DFT results

We ran PBEsol on trigonal Mg<sub>4</sub>Zn<sub>2</sub>S<sub>3</sub>Se<sub>3</sub> (P3m1, #156) and found that its elastic tensor component C<sub>13</sub> is 39.66 GPa, its elastic tensor component C<sub>33</sub> is 95.40 GPa, its elastic tensor component C<sub>44</sub> is 15.15 GPa, its isotropic Poisson ratio (VRH) is 0.352, its longitudinal sound velocity v<sub>l</sub> (polycrystalline) is 4.938 km/s and its polycrystalline shear wave velocity is 2.361 km/s.
When RbBeSb (P-6m2) is calculated with PBEsol, the elastic tensor component C<sub>13</sub> is 6.83 GPa, the elastic tensor component C<sub>33</sub> is 50.44 GPa, the elastic tensor component C<sub>44</sub> is 14.03 GPa, the isotropic Poisson ratio (VRH) is 0.211, the longitudinal sound velocity v<sub>l</sub> (polycrystalline) is 3.911 km/s and the polycrystalline shear wave velocity is 2.366 km/s.
When rhombohedral Mg<sub>3</sub>Zn<sub>4</sub>Te<sub>7</sub> (R3m, #160) is calculated with PBEsol, the elastic tensor component C<sub>13</sub> is 27.34 GPa, the elastic tensor component C<sub>33</sub> is 78.40 GPa, the elastic tensor component C<sub>44</sub> is 13.13 GPa, the isotropic Poisson ratio (VRH) is 0.328, the longitudinal sound velocity v<sub>l</sub> (polycrystalline) is 3.679 km/s and the polycrystalline shear wave velocity is 1.862 km/s.
When rhombohedral CsCd<sub>2</sub>BO<sub>3</sub>BrCl (R3, #146) is calculated with PBEsol, the elastic tensor component C<sub>13</sub> is 17.19 GPa, the elastic tensor component C<sub>33</sub> is 22.30 GPa, the elastic tensor component C<sub>44</sub> is 3.97 GPa, the isotropic Poisson ratio (VRH) is 0.358, the longitudinal sound velocity v<sub>l</sub> (polycrystalline) is 3.129 km/s and the polycrystalline shear wave velocity is 1.472 km/s.
We ran PBEsol on tetragonal HfTi<sub>2</sub>Pt<sub>4</sub>As<sub>4</sub> (I-42m, #121) and found that its elastic tensor component C<sub>13</sub> is 119.1 GPa, its elastic tensor component C<sub>33</sub> is 167.5 GPa, its elastic tensor component C<sub>44</sub> is 52.71 GPa, its isotropic Poisson ratio (VRH) is 0.363, its longitudinal sound velocity v<sub>l</sub> (polycrystalline) is 4.249 km/s and its polycrystalline shear wave velocity is 1.969 km/s.
When tetragonal PbHg<sub>2</sub>MgTe<sub>4</sub> (I-4, #82) is calculated with PBEsol, the elastic tensor component C<sub>13</sub> is 32.32 GPa, the elastic tensor component C<sub>33</sub> is 41.45 GPa, the elastic tensor component C<sub>44</sub> is 1.39 GPa and the isotropic Poisson ratio (VRH) is 0.458.
When Na3HCl2 (P-3m1) is calculated with PBEsol, the elastic tensor component C<sub>13</sub> is 14.60 GPa, the elastic tensor component C<sub>33</sub> is 42.31 GPa, the elastic tensor component C<sub>44</sub> is 16.15 GPa, the isotropic Poisson ratio (VRH) is 0.263, the longitudinal sound velocity v<sub>l</sub> (polycrystalline) is 4.578 km/s and the polycrystalline shear wave velocity is 2.594 km/s.
We ran HSE06 on rhombohedral Ba<sub>2</sub>AgSi (R3m, #160) and found that its elastic tensor component C<sub>13</sub> is 2.96 GPa, its elastic tensor component C<sub>33</sub> is 20.62 GPa, its elastic tensor component C<sub>44</sub> is 1.17 GPa and its isotropic Poisson ratio (VRH) is 0.301.